r2SCAN predicts that Pb2CsFrF6 [Fm-3m, No. 225] (under biaxial strain of -2.4% in the (111) plane, other dimensions fixed) has a lowest zone-centre optic mode frequency (negative when imaginary) of -89.78 cm-1.

r2SCAN gives Mo2VNb5 [C2, No. 5] (under uniaxial strain of -1.5% in the [100] direction) a maximum first-shell Mo–neighbour separation r_max of 3.330 Å and a mean transverse normal strain of 0.678 %.